DFT results

* Ag3AsS4 (Pmn21), (110) surface: r2SCAN+rVV10 (remark: perhaps lowered by a distortion) surface energy γ 0.29 J/m2